DFT results

Crystal  Space group  Case  Theory  Remark  Result
CHCHCC* on Al/Ir-terminated IrAl(110)  -  -  optB88-vdW//rev-vdW-DF2  the same calculation in rev-vdW-DF2 missed its lab check  formation energy (against CH4(g) and H2(g)) 5.53 eV
gaseous Se(NH2)(OiPr)  -  name: amido(isopropoxo)selenium  B2GP-PLYP-D3(BJ)//ωB97X-D3(BJ)  not checked against measurements  vertical ionization energy 8.55 eV; adiabatic electron affinity 0.35 eV; anion vertical detachment energy 2.05 eV
bare TiN(100)  -  tricarbonyl(trimethylenemethane)ruthenium adsorbed on a full inhibitor layer of HCOOH (bound by HCOOH → CHO2* + ½ H2; 5.6 per nm²), 1.78 nm² cell  r²SCAN+rVV10  not checked against measurements  molecular adsorption energy (negative if bound) -0.57 eV
breaking of the Si-C bond in a cluster model of SiC or SiCO, Si(OH)<sub>3</sub>-CH(SiH<sub>3</sub>)<sub>2</sub>, by H2O in the aqueous phase  -  3 further explicit waters, in pure water, associative path  ωB97M-V/SMD//B3LYP-D4  this method missed its lab check  gas-phase electronic part of the Gibbs energy barrier at 25 °C 146.5 kJ/mol; continuum solvation part of the Gibbs energy barrier at 25 °C -42.4 kJ/mol; zero-point part of the Gibbs energy barrier at 25 °C 3.9 kJ/mol; thermal enthalpy part of the Gibbs energy barrier at 25 °C -1.7 kJ/mol; entropic (-TΔS) part of the Gibbs energy barrier at 25 °C 46.6 kJ/mol
Si(111), with one H on each top Si atom, after adsorbing 3.5 HCl per nm²  -  removal of one surface atom as SiCl2(g), 1.15 nm² cell  rev-vdW-DF2//r²SCAN+rVV10  not checked against measurements; a rebuilt layer, which a real surface needn't reach; an upper bound  removal energy (at the easiest site found, with any ligands taken from the surface) 1.70 eV
a-SiO<sub>2</sub> with 4.1 OH/nm²  -  reaction O-H* + O-AlMeCl* → (O)2AlCl* + CH4 (later ligand exchange; following O-H* + AlMe2Cl → O-AlMeCl* + CH4; the grafted Al is bonded to one O and one OH of the surface), 1.45 nm² cell  transition-state theory on r²SCAN+rVV10  this method missed its lab check on barriers; one patch of a glass that a learned potential made  log10 of the rate constant of crossing the barrier in s⁻¹ (100 °C) -3.6; log10 of the rate constant of crossing the barrier in s⁻¹ (200 °C) -0.1; log10 of the rate constant of crossing the barrier in s⁻¹ (300 °C) 2.2; log10 of the rate constant of crossing the barrier in s⁻¹ (400 °C) 3.8
chlorine-doped SnO<sub>2</sub> (P42/mnm) with [Cl_O] = 5.7×10²⁰ cm⁻³ (1.04% of that sublattice)  -  periodic array of neutral dopants, at the undoped r2SCAN lattice, site symmetry mm2, no spin-orbit coupling  LAK on r²SCAN geometries  the same calculation in HSE06 missed its lab check; another form is close in energy, and other methods may prefer it  calculated change in the band gap on doping (between the host-like band edges) 0.002 eV
gaseous MoO2F  -  name: fluorodioxomolybdenum  ωB97M-V//ωB97X-D3(BJ)  -  Mo 4d share of the orbital emptied by vertical ionization 56 %; O 2p share of the orbital emptied by vertical ionization 19 %; Mo 5s share of the orbital emptied by vertical ionization 17 %; share of the orbital emptied by vertical ionization that lies outside the free atoms' occupied shells 6 %; root-mean-square radius of the orbital emptied by vertical ionization 1.4 Å
SiH3SiHSiH3 adsorbed on Si-terminated tetragonal MoSi2(112) precovered with 16.9 Si per nm²  -  1.24 nm² cell  RPBE//rev-vdW-DF2  the same calculation in rev-vdW-DF2 missed its lab check on clean surfaces; the surface itself rearranges; the layer rearranges into a lower form than its reference; the layer has a lower arrangement that the search missed  formation energy (against SiH4(g) and H2(g)) -0.04 eV; change in adsorption energy from the clean surface (positive if weaker) 0.23 eV
CuAl  C2/m  Cu vacancy (VCu), cell with β = 125°  r²SCAN + transition-state theory with r²SCAN vibrations  this method missed its lab check on diffusion in compounds  log10 of the defect's own diffusion coefficient in cm²/s at 300 °C (along b) -14.1
free-standing (011) slab of polar orthorhombic (Pca21) ZrO<sub>2</sub> with 8 cation layers  -  polar axis c, with 1 × (F⁻ added on the positive face and O replaced by F on the negative face) per 38 Å² cell  r²SCAN+rVV10  not checked against measurements  change from the bulk in the spacing between cation layers 1 and 2 (counted from the polarization's positive face) -22.0 %; change from the bulk in the spacing between cation layers 2 and 3 (counted from the polarization's positive face) 10.9 %; change from the bulk in the spacing between cation layers 3 and 4 (counted from the polarization's positive face) -3.3 %; change from the bulk in the spacing between cation layers 4 and 5 (counted from the polarization's positive face) 2.7 %; change from the bulk in the spacing between cation layers 5 and 6 (counted from the polarization's positive face) -2.3 %; change from the bulk in the spacing between cation layers 6 and 7 (counted from the polarization's positive face) 4.9 %
amorphous InGaZnO4 (cooled at 270 K/ps)  -  O atom (bonded to 2 In, 1 Ga and 1 Zn; to 1 In, 1 Ga and 1 Zn without the defect; 3.87 Å from the defect) at an O vacancy (charge +2; the missing O was bonded to 1 In, 1 Ga and 2 Zn; nearest metals Ga at 2.2 Å, In at 2.4 Å, Zn at 2.7 Å, Zn at 2.9 Å and Ga at 3.3 Å)  r²SCAN  not checked against measurements; a learned potential made the glass; without the cell's charged background, about 0.2 eV higher per unit of positive charge; with the core hole its sign may differ  initial-state O 1s binding-energy shift (relative to its element's mean in the defect-free film) 0.54 eV; initial-state O 1s binding-energy shift (relative to the same atom without the defect) 0.56 eV
BuOH adsorbed on Mo(110), with half a layer of O in threefold hollows (2×1)  -  coverage 0.89 per nm², intact  vdW-DF2  -  shortest bond from adsorbate O to surface Mo 2.42 Å
dissociation of TiBr<sub>4</sub>* into TiBr<sub>3</sub>* and Br* on the Si-terminated C54 TiSi<sub>2</sub>(111) surface precovered with 17.6 Ti atoms/nm²  -  1.36 nm² cell  RPBE//rev-vdW-DF2  the clean surface's value is doubtful  energy of the transition state less that on the clean surface, both relative to the gas -4.84 eV
Ni substituting for Si at the asymmetric 104° grain boundary (2 -3 5)/(-1 0 -1) in MnP-type NiSi  -  lowest arrangement found, 3.16 antisite atoms per nm²  r²SCAN + Landauer transport  this method missed its lab check on pure metals' clean boundaries; a lower structure may exist; may not be converged  specific resistance 1.81 fΩ m²; mean electron reflection probability (incident from the (2 -3 5) grain) 50.2 %; mean electron reflection probability (incident from the (-1 0 -1) grain) 53.9 %; Landauer conductance per area 0.2874 ×10¹⁵ S/m²
amorphous-phase HfO<sub>2</sub>  -  one H2O molecule, at one cell's lowest site, centred 2.21 Å from the nearest atom of the undisturbed glass, closest contact H to O 1.47 Å, at rest  r²SCAN+rVV10  a learned potential made the glass; bonds of the glass change; for the intact gas, which may also react with the glass  harmonic wavenumber of the guest with the glass held still (7th highest mode) 410 cm-1; harmonic wavenumber of the guest with the glass held still (8th highest mode) 340 cm-1; harmonic wavenumber of the guest with the glass held still (9th highest mode) 280 cm-1
N on O's site in amorphous In-Ga-Zn oxide (In:Ga:Zn = 1:4:1)  -  at an O site originally bonded to Ga at 1.83 Å, Ga at 1.92 Å, Ga at 2.15 Å  r²SCAN  a learned potential made the glass; not checked against measurements, and a related check on crystals missed; a single hole may be bound too weakly; one site in one model; includes a lasting rearrangement of the glass  transition level below conduction band (+1/0) 0.85 eV; transition level above valence band (+1/0) 0.97 eV
third transition state in the aqueous cleavage of the Si-O bond of SiF3-OB(OH)3⁻ (a cluster model of borosilicate glass) by H3PO4  -  3 further explicit waters, etchant at 1 mol/L, associative path; at this point: Si-O forms  B3LYP-D4/C-PCM  -  Si-O distance (bond to the leaving group) 1.786 Å; magnitude of the imaginary frequency 76 cm-1; Si-O distance (forming bond) 3.123 Å; angle between the forming bond and the bond to the leaving group 81 degrees
formation of [RuO(NH<sub>3</sub>)(H<sub>2</sub>O)<sub>4</sub>]²⁺ from [RuO(H<sub>2</sub>O)<sub>5</sub>]²⁺ and NH<sub>3</sub> in aqueous solution with release of H<sub>2</sub>O  -  -  r²SCAN-D4/SMD//B3LYP-D4 with no outer waters  not checked against measurements, and ωB97M-V/SMD's mean absolute error on binding constants is 8.1 log units  log10 of the equilibrium constant at 25 °C 12.8
beta-SiC  -  F interstitial (F<sub>i</sub>), charge -1, no free-carrier scattering, 1e20 defects/cm³  r²SCAN + T-matrix and Boltzmann transport  this method missed its lab check on dopants that give free carriers; the defect's scattering is probably a little low; may not be converged in the phonon mesh  lattice thermal conductivity at 300 K (free paths limited by boundaries to 20 nm) 31.1 W/(m K); lattice thermal conductivity at 300 K (free paths limited by boundaries to 100 nm) 74.0 W/(m K); lattice thermal conductivity at 300 K (free paths limited by boundaries to 1000 nm) 152 W/(m K)
gas-phase reaction [GaCl2(OtBu)]2 → 2 GaCl2(OtBu)  -  -  a collision-limit estimate on ωB97M(2)//PBE0-D3(BJ)  not checked against measurements  log10 of an upper bound on the high-pressure rate constant in s⁻¹ (200 °C) -6.4; log10 of an upper bound on the high-pressure rate constant in s⁻¹ (300 °C) -1.6; log10 of an upper bound on the high-pressure rate constant in s⁻¹ (400 °C) 1.7
H atom loss from gaseous BeH<sub>2</sub> to form BeH  -  -  PBE0-D3(BJ)//ωB97X-D3(BJ)  not checked against measurements  bond dissociation energy at 0 K 3.76 eV
pseudomorphic Zn on Hf(0001)  -  3 monolayers  r²SCAN+rVV10  the slab's magnetism may be an artefact  work function 3.79 eV; shortest distance from the first layer to substrate Hf 2.88 Å; magnitude of the top layer's Hirshfeld spin moment per atom 0.00 μB
gaseous RhCp(CO)(PMe3)  -  name: carbonyl(cyclopentadienyl)(trimethylphosphine)rhodium  B2GP-PLYP-D3(BJ)//ωB97X-D3(BJ)  not checked against measurements  vertical ionization energy 6.76 eV; adiabatic ionization energy 6.53 eV